Computed values

Calculations on AlB3N4 (No. 44) with GFN1-xTB (tight binding) (remark: doubtful: it relaxed to a cell whose proportions differ from the given one's by over 8%) yield a hole mass (harmonic mean over directions) of 1.353 m_e. Calculations on Ti3Pt2NiSi3 (No. 156) (-2% strain applied along the [11-20] axis) with DFT-r2SCAN yield a hole mass (harmonic mean over directions) of 1.065 m_e, an energy relative to the unstrained cell of 4.466 meV/atom and a uniaxial stress, positive in tension of -4.279 GPa. With PBEsol+D3(BJ), we obtain for ordered Cs0.5K2.5P (No. 156) (lattice fixed to that of RbK5P2) (remark: doubtful) a hole mass (harmonic mean over directions) of 1.792 m_e. Calculations on C14H12N2Se4 (No. 2) (pressurized to 2 GPa) with TASK yield a hole mass (harmonic mean over directions) of 2.904 m_e. With BEEF-vdW, we obtain for CdZrSi2O7 (No. 5) (-1.5% strain applied along the [100] axis) a hole mass (harmonic mean over directions) of 2.401 m_e. With DFT (LDA), we obtain for strontium orthovanadate (Sr3V2O8) (No. 5) ((001)-plane biaxial strain: +1.6%) (remark: doubtful: the differences between the cells may be largely numerical noise or rounding) a hole mass (harmonic mean over directions) of 2.551 m_e. With TM, we obtain for Ga2AlB2N5 (No. 160) a hole mass (harmonic mean over directions) of 0.705 m_e. With DFT-r2SCAN, we obtain for SnTiO3 (No. 38) (lattice fixed to that of GeTiO3) a hole mass (harmonic mean over directions) of 0.452 m_e. With DFT-PBEsol, we obtain for ordered MgSi0.25Ge0.75P0.5As1.5 (No. 1) (-0.75% strain applied along the [001] axis) a hole mass (harmonic mean over directions) of 0.203 m_e, an energy relative to the unstrained cell of 0.273 meV/atom and a uniaxial stress, positive in tension of -0.482 GPa. With DFT-PBEsol, we obtain for a two-dimensional crystal of bismuth oxyiodide (BiOI) (strained +2.25% along both in-plane axes) a hole mass (harmonic mean over directions) of 0.531 m_e, an energy relative to the unstrained cell of 9.278 meV/atom and a mean in-plane stress, positive in tension of 2.467 N/m. With DFT-r2SCAN, we obtain for HfSn3O8 (No. 3) (pressurized to 6 GPa) (remark: doubtful) a hole mass (harmonic mean over directions) of 2.366 m_e. Calculations on C6Cl2N2S4 (No. 14) (pressurized to 6 GPa) with DFT (LDA) (remark: doubtful: the gap is so narrow that the bands may be inverted) yield a hole mass (harmonic mean over directions) of 1.093 m_e.